Calculated properties

Calculations on TaNbMo2Se8 in Cm with MS-B86bl (remark: doubtful: it includes the strain energy of another functional's geometry) yield a ΔHf of -0.67 eV atom⁻¹.
Calculations on the (100) face of Ca2Ni2GaC in Immm (8.0 Å thick layer) with TASK yield an electron work function of 3.09 eV.